Task: estimate the HSE06 hybrid DFT result for the WZ gallium monoarsenide(10-10) surface (outermost layer GaAs, subsurface GaAs, from the bulk band edges).
Answer: EA 3.85 eV
As measured, GaAs (F-43m) has an electron affinity of 4.07 eV (p-type).

Q: What does r²SCAN+rVV10 give for the Ag3Ga2InSe6(1 0 3) surface [I-4] (outermost layer 3 Ag, subsurface Se, from the bulk band edges)?
A: The EA is 4.81 eV.

Task: estimate the r2SCAN meta-GGA result for the O8SnTi3(0 0 1) surface [P2] (outermost layer 2 O, subsurface TiSn, from the bulk band edges).
Answer: EA 4.73 eV

Q: What does r²SCAN+U give for the BaFe4O7(0001) surface [P63/m] (outermost layer Fe, subsurface 3 O, from the bulk band edges)?
A: The EA is 2.72 eV.